Calculated properties

Crystal, Space group, System, experimental value, Functional, Remark, Electron effective mass [electron masses]
rhombohedral AlGaMg3O6, R3m, -, -, r²SCAN, -, 0.37
SnCdSe2, -, "sheet, +0.75% uniaxial strain along a shortest lattice vector", -, GGA-PBE, -, 0.34
tetragonal Hf3PbBa2O9, P4/mmm, external pressure of 5 GPa, -, BLYP, -, 0.92
m-lithium zirconium oxide, -, -, -, RPBE, -, 0.77
monoclinic Sn4SSe3, Pm, "ε = +2% along [001], all other strain components zero", -, GGA-PBE, doubtful, 0.16
In2GaAlS6, Cm, -, -, r²SCAN, -, 0.19
tetragonal TiCuKN2, P-4m2, -, -, GGA-PBEsol, -, 0.45
monoclinic VTaO5, Pm, -, -, r²SCAN, doubtful, 1.06
PbCaZr2O6, R3m, -, -, GGA-PBE, doubtful, 0.50
trigonal Ga3InS4, P3m1, biaxially strained by -1% in the (0001) plane, -, rev-vdW-DF2, -, 0.18
rhombohedral Zr3Ge3N8, R3, -, -, GGA-PBE, -, 2.17
cubic tripotassium antimonide, Fm-3m, external pressure of 2 GPa, -, PBE+D3, -, 0.15
SiPS3, -, atomically thin sheet, -, optB86b-vdW, -, 1.18
orthorhombic Al2B2N3As, Pmm2, external pressure of 2 GPa, -, GGA-PBEsol, -, 0.30
tetragonal hafnium titanate, P-4m2, external pressure of 6 GPa, -, r²SCAN, doubtful, 1.15
tetragonal PbZrBa2O6, P4/mmm, uniaxial strain ε = -1.5% along [001], -, GGA-PBEsol, -, 0.22
tetragonal Ti2ZrPb3O9, P4mm, uniaxial strain ε = -1% along [001], -, DFT-LDA, -, 0.77
Ta3VO10, Amm2, -0.8% biaxial strain in the (001) plane, -, r²SCAN, doubtful, 1.60
monoclinic NbTaO5, Pm, uniaxial strain ε = +1.5% along [001], -, GGA-PBE, doubtful, 0.65
BeAl2O4, Pnma, +3.38% shear strain between [001] and [100], -, MS2, -, 0.40
monoclinic SnZrGe4Si2O16, Cm, uniaxial strain ε = -2.4% along [001], -, r²SCAN, -, 0.35
orthorhombic ZnSn2CdO4, Imm2, -, -, DFT-LDA, -, 0.80
Mg3Al2N4, C2/c, +2.4% uniaxial strain along [100], -, GGA-PBEsol, -, 0.27
rhombohedral barium metatitanate, -, biaxially strained by +0.8% in the (10-10) plane, BaTiO3 (P4mm): electron mass = 6.5 m_e (n-type), GGA-PBE, -, 1.25
trigonal GaInSe2, P3m1, -, -, GLLB-SC, -, 0.13
SnGeSi2O8, C2, -, -, r²SCAN, -, 0.59
monoclinic ZnMgAs2O7, C2/m, "C2 site ordering, fraction of unlike pairs = 67%", -, PBEsol+D3, -, 0.34
cubic caesium tin bromide, -, uniaxial strain ε = +2% along [110], -, GLLB-SC, -, 0.20
BiSb5Se3Te6, -, "atomically thin sheet, uniaxial strain ε_xx = +0.75%, x ∥ shortest lattice vector", -, revPBE+D3(BJ), -, 0.10
orthorhombic TiZrSrBaO6, Pmmm, external pressure of 8 GPa, -, GGA-PBE, -, 0.60
orthorhombic AlInAsP, Pmm2, -, -, GGA-PBE, -, 0.09
rhombohedral GeSi5N8, R-3m, external pressure of 9 GPa, -, GFN1-xTB (tight binding), -, 0.38